Calculations on Gd on Zn's site in ZnInGaO4 (space group R3m) (ordered model, charge +1, no free-carrier scattering, 1e20 defects/cm³) with PBEsol (partly with r2SCAN force constants) + T-matrix and Boltzmann transport (remark: the same calculation in r2SCAN missed its lab check on dopants that give free carriers; the defect's scattering is probably a little low; the real, disordered material conducts heat much less well) yield an average inverse relaxation time for phonon-defect scattering at 0.5 THz (force-constant change ΔK only) of 0.089 ns⁻¹, an average inverse relaxation time for phonon-defect scattering at 1 THz (force-constant change ΔK only) of 1.5 ns⁻¹, an average inverse relaxation time for phonon-defect scattering at 1.5 THz (force-constant change ΔK only) of 13 ns⁻¹, an average inverse relaxation time for phonon-defect scattering at 2 THz (force-constant change ΔK only) of 19 ns⁻¹, an average inverse relaxation time for phonon-defect scattering at 3 THz (force-constant change ΔK only) of 60 ns⁻¹ and an average inverse relaxation time for phonon-defect scattering at 4 THz (force-constant change ΔK only) of 22 ns⁻¹.